crystal  symmetry  case  functional  remark  result
C14 Laves phase ScTc2  P63/mmc  (10-10) surface, 13.5 Å film  r²SCAN  -  average distance from each atom to its closest neighbor 2.650 Å; distance between the top and bottom atomic planes of the slab 11.90 Å; shortest interatomic distance 2.371 Å
TiMoSe4  Cm  -  rVV10  -  near-Fermi-level density of states (DOS, window half-width ≈ 0.2 eV) 0.659 states/eV per atom; Hill-averaged shear modulus G$_{H}$ 23.45 GPa; Young's modulus (Voigt–Reuss–Hill average) 60.19 GPa; Hill-averaged Poisson ratio 0.283
ordered Zr$_{0.25}$Ti$_{0.75}$V$_{2}$  P3m1  Hf$_{\mathrm{V}}$ center (site 1 of 4), site fraction 1/24  AM05  doubtful: it includes the strain energy of another functional's geometry  energy of substitution 0.76 eV
Cu$_{8}$Co  I4/mmm  -  vdW-DF-C09  -  magnetic moment 0.13 μB/atom
AgPdSrGe$_{2}$  I$\bar{4}$m2  -  TM  -  near-Fermi-level density of states (DOS, window half-width ≈ 0.4 eV) 0.451 states/eV per atom
TlNaFr$_{2}$F$_{6}$  Fm$\bar{3}$m  O$_{\mathrm{F}}$ center, O doping level: 4.17%  HSE  -  calculated energy gap between occupied and unoccupied states 3.622 eV; total magnetic moment per cell 1 μ_B; maximum site-projected spin moment 0.769 μ_B
PbSi4  Imm2  -  LDA  -  near-Fermi-level density of states (DOS, window half-width ≈ 0.4 eV) 0.109 states/eV per atom
Y$_{6}$SbTe$_{3}$S$_{2}$  C2/m  Vac$_{\mathrm{Y}}$ (q = 0) center (site 1 of 2), 36-site supercell, all Δμ = 0 relative to the elemental phases  HSE  doubtful: it includes the strain energy of another functional's geometry  formation enthalpy 1.20 eV